monoclinic La$_4$RhPtBr$_2$ (space group P2/m) / r²SCAN+rVV10 / bulk resistivity times mean free path along the axis where the product is largest: 146 ×10⁻¹⁶ Ω m²
tetragonal V$_3$Mo$_2$Ru (space group P4/mmm) / DFT-r2SCAN / bulk resistivity times mean free path along the axis where the product is largest: 8.89 ×10⁻¹⁶ Ω m²
hexagonal ZrCoSn (space group P$\bar{6}$2m) / DFT-r2SCAN / bulk resistivity times mean free path along the axis where the product is largest: 203 ×10⁻¹⁶ Ω m²
tetragonal SrCu$_2$As$_2$ (space group I4/mmm) / DFT-r2SCAN / bulk resistivity times mean free path along the axis where the product is largest: 26.0 ×10⁻¹⁶ Ω m²
monoclinic Ca$_3$AgAl$_3$ (space group C2/m) / DFT-r2SCAN / bulk resistivity times mean free path along the axis where the product is largest: 29.8 ×10⁻¹⁶ Ω m²
Mg2Zn3Ga3 (space group Pmmm) / DFT-r2SCAN / bulk resistivity times mean free path along the axis where the product is largest: 8.05 ×10⁻¹⁶ Ω m²
trigonal Ba$_2$RhAgIn$_6$ (space group P$\bar{3}$m1) / DFT-r2SCAN / bulk resistivity times mean free path along the axis where the product is largest: 23.0 ×10⁻¹⁶ Ω m²
tetragonal La$_2$BiN (space group P4/nmm) / r²SCAN+rVV10 / bulk resistivity times mean free path along the axis where the product is largest: 371 ×10⁻¹⁶ Ω m²
ZrTa4Ir5 (space group P4/mmm) / DFT-r2SCAN / bulk resistivity times mean free path along the axis where the product is largest: 10.1 ×10⁻¹⁶ Ω m²
orthorhombic Ca$_2$Pd$_3$Ga$_4$ (space group Fmmm) / DFT-r2SCAN / bulk resistivity times mean free path along the axis where the product is largest: 25.0 ×10⁻¹⁶ Ω m²
ThSi2-type YSi$_2$ / DFT-r2SCAN / bulk resistivity times mean free path along the axis where the product is largest: 13.8 ×10⁻¹⁶ Ω m²
hexagonal BaSn$_3$ (space group P6$_3$/mmc) / DFT-r2SCAN / bulk resistivity times mean free path along the axis where the product is largest: 52.5 ×10⁻¹⁶ Ω m²
monoclinic Ta$_7$Mo (space group C2/m) / DFT-r2SCAN / bulk resistivity times mean free path along the axis where the product is largest: 9.09 ×10⁻¹⁶ Ω m²
tetragonal Sr$_2$MgPt$_4$Ge$_3$ (space group P$\bar{4}$m2) / DFT-r2SCAN / bulk resistivity times mean free path along the axis where the product is largest: 22.7 ×10⁻¹⁶ Ω m²
orthorhombic ScHf$_2$Fe (space group Cmcm) / DFT-r2SCAN / bulk resistivity times mean free path along the axis where the product is largest: 53.3 ×10⁻¹⁶ Ω m²
Sc3Ni2Ir (space group P4/mmm) / DFT-r2SCAN / bulk resistivity times mean free path along the axis where the product is largest: 12.3 ×10⁻¹⁶ Ω m²
orthorhombic Ba$_3$SnO (space group Imma) / r²SCAN+rVV10 / bulk resistivity times mean free path along the axis where the product is largest: 982 ×10⁻¹⁶ Ω m²
monoclinic Rh$_3$PtGa$_2$ (space group P2/m) / DFT-r2SCAN / bulk resistivity times mean free path along the axis where the product is largest: 13.7 ×10⁻¹⁶ Ω m²
PdRh2Te2 (space group Ibam) / DFT-r2SCAN / bulk resistivity times mean free path along the axis where the product is largest: 38.0 ×10⁻¹⁶ Ω m²
CaGaGe (space group Imm2) / DFT-r2SCAN / bulk resistivity times mean free path along the axis where the product is largest: 52.0 ×10⁻¹⁶ Ω m²
monoclinic Ba$_8$RhPt$_2$In (space group P2/m) / DFT-r2SCAN / bulk resistivity times mean free path along the axis where the product is largest: 66.9 ×10⁻¹⁶ Ω m²
trigonal AgNb$_2$S$_4$ (space group P3m1) / r²SCAN+rVV10 / bulk resistivity times mean free path along the axis where the product is largest: 711 ×10⁻¹⁶ Ω m² / current spin polarization: -5 %
monoclinic Mg$_2$IrZn$_2$ (space group C2/c) / DFT-r2SCAN / bulk resistivity times mean free path along the axis where the product is largest: 23.9 ×10⁻¹⁶ Ω m²
rhombohedral CaScIn$_4$O$_8$ (space group R3m) / DFT-r2SCAN / bulk resistivity times mean free path along the axis where the product is largest: 46.4 ×10⁻¹⁶ Ω m²